Computed values

formula & method & result \\
\hline
Ni(001) on a Sr-ended SrHfO₃(010) substrate & r²SCAN+rVV10 with HSE06 band edges & E_c − E_F at the interface 2.54 eV \\
film of F4̄3m BN(110) on P6₃/mmc LiO(101̄2) & r²SCAN+rVV10 & work of separation 1.38 J m⁻²; shortest interatomic distance across the interface 1.49 angstrom; interface dipole potential 1.33 eV \\
junction between InAs₀.₈₇₅Sb₀.₁₂₅ and GaSb, pseudomorphic on GaSb(110) & HSE06+SOC & conduction band step from the first layer to the second layer 0.885 eV; valence band step from the second layer to the first layer -0.438 eV; calculated bandgap of the first layer 0.147 eV; calculated bandgap of the second layer 0.593 eV \\
film of Fm3̄m TiN(100) on P4/mmm FePt(001) & r²SCAN+rVV10 & work of separation 2.58 J m⁻²; shortest interatomic distance across the interface 1.94 angstrom; work function difference (film minus the substrate) -1.70 eV \\